Simulation summary

| Formula | Space group | System | Method | Remark | Result |
|---|---|---|---|---|---|
| Ru | P63/mmc | ordered alloy with Al on 1 of 16 Ru sites, neutral Ru15Al cell of symmetry P-6m2, in tension along [0001], other stresses relaxed | r²SCAN | run without spin, though a magnetic state lies lower at the highest stress | lateral strain in the [2-1-10] direction at 15% elongation -2.9 %; lateral strain in the [2-1-10] direction at 17.5% elongation -3.3 % |
| SiC | P63mc | 6H polytype, in tension along [2-1-10], other stresses relaxed | r²SCAN | - | lateral strain in the [0001] direction at 15% elongation -1.3 %; lateral strain in the [0001] direction at 17.5% elongation -1.5 %; lateral strain in the [0001] direction at 20% elongation -1.8 %; lateral strain in the [0001] direction at 22.5% elongation -2.1 %; lateral strain in the [0001] direction at 25% elongation -2.5 %; lateral strain in the [0001] direction at 27.5% elongation -2.9 % |
| aluminium nitride | No. 216 | under uniaxial tension along [100], all other stress components relaxed | r²SCAN | past the first instability in r2SCAN | lateral strain in the [010] direction at 22.5% elongation -4.3 %; lateral strain in the [010] direction at 25% elongation -4.4 %; lateral strain in the [010] direction at 27.5% elongation -4.5 %; lateral strain in the [010] direction at 30% elongation -4.5 %; lateral strain in the [010] direction at 32.5% elongation -4.4 %; lateral strain in the [010] direction at 35% elongation -4.3 % |
| tungsten monocarbide | No. 187 | WC-type, [2-1-10] tension under a constant hydrostatic pressure of 8 GPa, other stress components relaxed, stress and strain relative to the hydrostatic state | r²SCAN | - | lateral strain in the [0001] direction at 30% elongation -3.5 % |
| zirconium mononitride | No. 225 | under uniaxial tension along [221], all other stress components relaxed | r²SCAN | - | transverse strain ε⊥ orthogonal to [1-10] and the load under an applied tensile strain of 30% -5.7 %; transverse strain ε⊥ orthogonal to [1-10] and the load under an applied tensile strain of 32.5% -6.0 %; transverse strain ε⊥ orthogonal to [1-10] and the load under an applied tensile strain of 35% -6.3 %; transverse strain ε⊥ orthogonal to [1-10] and the load under an applied tensile strain of 37.5% -6.5 % |
| platinum dialuminide | No. 225 | CaF2-type, under uniaxial tensile stress along [221] | r²SCAN | past the first instability in r2SCAN | transverse strain ε⊥ orthogonal to [1-10] and the load under an applied tensile strain of 12.5% -6.8 %; transverse strain ε⊥ orthogonal to [1-10] and the load under an applied tensile strain of 15% -8.5 %; transverse strain ε⊥ orthogonal to [1-10] and the load under an applied tensile strain of 17.5% -10.4 %; transverse strain ε⊥ orthogonal to [1-10] and the load under an applied tensile strain of 18.8% -11.3 %; transverse strain ε⊥ orthogonal to [1-10] and the load under an applied tensile strain of 20% -12.2 %; transverse strain ε⊥ orthogonal to [1-10] and the load under an applied tensile strain of 22.5% -13.3 % |